First-principles data

crystal	symmetry	system	functional	remark	result	lab value
Ir2GeSi	#4	-	PBE+rVV10L	doubtful	density of states within about 0.2 eV of the Fermi energy 0.120 states/eV per atom	-
Ga4SeTe5	R-3m	-	rev-vdW-DF2	-	density of states within about 0.2 eV of the Fermi energy 0.411 states/eV per atom	-
Hf2Si2PBr	#99	-	revPBE	doubtful	density of states within about 0.2 eV of the Fermi energy 0.114 states/eV per atom	-
FeCoNi6	P4/mmm	-	PW91	-	density of states within about 0.2 eV of the Fermi energy 1.264 states/eV per atom; spin polarisation in the vicinity of the Fermi level -75.54 %; highest spin moment of any atom 2.816 μ_B	-
NbTe2	-	isolated sheet, +2.4% in-plane biaxial strain	rSCAN	-	density of states within about 0.2 eV of the Fermi energy 0.993 states/eV per atom; E_strain 11.50 meV per atom; mean in-plane 2D stress (positive = tensile) 2.061 N/m	-
rock-salt InN	Fm-3m	-	WC+SOC	doubtful	density of states within about 0.2 eV of the Fermi energy 0.022 states/eV per atom	-
Ta3GeSi5	#8	-	TPSS	-	density of states within about 0.2 eV of the Fermi energy 0.280 states/eV per atom	-
MoS	#194	-	PBEsol	-	density of states within about 0.2 eV of the Fermi energy 0.927 states/eV per atom; Fermi velocity averaged over the Fermi surface 4.384 10⁵ m/s	-
CoFe2	#69	-	r2SCAN	-	density of states within about 0.2 eV of the Fermi energy 0.429 states/eV per atom; Fermi velocity averaged over the Fermi surface 5.352 10⁵ m/s; spin polarisation in the vicinity of the Fermi level -41.14 %; highest spin moment of any atom 2.762 μ_B	-
MgSiTe3	Cm	at 1.5 GPa	LDA	doubtful	density of states within about 0.2 eV of the Fermi energy 0.211 states/eV per atom	-
BaTiTe3	#194	-	PBE	-	density of states within about 0.2 eV of the Fermi energy 0.461 states/eV per atom	-
Mn	#225	-	r2SCAN	-	density of states within about 0.2 eV of the Fermi energy 1.308 states/eV per atom; Fermi velocity averaged over the Fermi surface 4.304 10⁵ m/s; Voigt–Reuss–Hill shear modulus 137.1 GPa; Hill-averaged Young's modulus 358.2 GPa; elastic constant C11 416.7 GPa; elastic constant C12 254.8 GPa	Mn (I-43m): shear modulus 76.52 GPa (298 K); Mn (α, I-43m): Young's modulus 198 GPa (polycrystal, 298 K, annealed)
CoAgGaSb	#31	-	r²SCAN+rVV10	-	density of states within about 0.2 eV of the Fermi energy 0.579 states/eV per atom	-
alpha-NiS	P63/mmc	-	TPSS	-	density of states within about 0.2 eV of the Fermi energy 0.614 states/eV per atom; Fermi velocity averaged over the Fermi surface 3.566 10⁵ m/s	-
Fe2CoNi	#10	-1% strain applied along the [010] axis	PBEsol	-	density of states within about 0.2 eV of the Fermi energy 1.000 states/eV per atom; Fermi velocity averaged over the Fermi surface 2.650 10⁵ m/s; spin polarisation in the vicinity of the Fermi level -61.42 %; highest spin moment of any atom 2.528 μ_B; E_strain 0.266 meV per atom; uniaxial stress (+ tensile, − compressive) -0.447 GPa	-
NbW2CN2	#8	-	r2SCAN	-	density of states within about 0.2 eV of the Fermi energy 0.289 states/eV per atom	-
B2 NiAl	Pm-3m	-2.4% uniaxial strain along [001], other dimensions held	PBEsol	-	density of states within about 0.2 eV of the Fermi energy 0.403 states/eV per atom; Fermi velocity averaged over the Fermi surface 7.486 10⁵ m/s; E_strain 5.018 meV per atom; uniaxial stress (+ tensile, − compressive) -5.740 GPa	-
MnIrB2P2	#1	P = 2 GPa	r2SCAN	doubtful: the cells may differ in a second way, such as a distortion that only some of them made, so their differences needn't come from the stated change	density of states within about 0.2 eV of the Fermi energy 0.103 states/eV per atom	-
PbSiGe2	P-4m2	+1% biaxial strain in the (001) plane, other dimensions held	rSCAN	-	density of states within about 0.2 eV of the Fermi energy 0.055 states/eV per atom	-
MnTe	P63/mmc	-	PBE	doubtful	density of states within about 0.2 eV of the Fermi energy 0.295 states/eV per atom	-
CrSi2	#225	-	PW91	-	density of states within about 0.2 eV of the Fermi energy 0.508 states/eV per atom; Fermi velocity averaged over the Fermi surface 5.951 10⁵ m/s; spin polarisation in the vicinity of the Fermi level -2.15 %; highest spin moment of any atom 2.606 μ_B; structural energy difference relative to the P6422 form 483.9 meV per atom	-
CuInSn	#107	P = 3 GPa	WC	doubtful	density of states within about 0.2 eV of the Fermi energy 0.475 states/eV per atom; Fermi velocity averaged over the Fermi surface 9.526 10⁵ m/s	-
CaZn2Sb2	#164	P = 4 GPa	PBEsol	-	density of states within about 0.2 eV of the Fermi energy 0.046 states/eV per atom	-
SnSSe	#186	-	rev-vdW-DF2	-	density of states within about 0.2 eV of the Fermi energy 0.434 states/eV per atom	-
Al	#225	P = 12 GPa	PBE	-	density of states within about 0.2 eV of the Fermi energy 0.350 states/eV per atom; Fermi velocity averaged over the Fermi surface 14.68 10⁵ m/s	-
Ga4SbN3	P-43m	on the lattice of Ga4AsN3	LDA	-	density of states within about 0.2 eV of the Fermi energy 0.267 states/eV per atom	-
TiSi2TaC4	#156	-1.5% strain applied along the [0001] axis	PBE	-	density of states within about 0.2 eV of the Fermi energy 0.273 states/eV per atom; E_strain 2.651 meV per atom; uniaxial stress (+ tensile, − compressive) -4.378 GPa	-
SnMoS4	-	isolated sheet, -1% in-plane biaxial strain	RPBE	-	density of states within about 0.2 eV of the Fermi energy 0.361 states/eV per atom	-
Pt3Au5	P4mm	-	PBE	-	density of states within about 0.2 eV of the Fermi energy 0.659 states/eV per atom	-
HfMoN2	#187	-	r2SCAN	-	density of states within about 0.2 eV of the Fermi energy 0.603 states/eV per atom	-
LaRuSi	#129	biaxial ε∥ = -3%, (001) plane	PBEsol	-	density of states within about 0.2 eV of the Fermi energy 0.810 states/eV per atom; E_strain 28.71 meV per atom; average in-plane normal stress (+ tensile, − compressive) -6.787 GPa	-
PtAgRu4	#123	-	r2SCAN	-	density of states within about 0.2 eV of the Fermi energy 1.184 states/eV per atom; spin polarisation in the vicinity of the Fermi level -10.82 %; highest spin moment of any atom 1.176 μ_B	-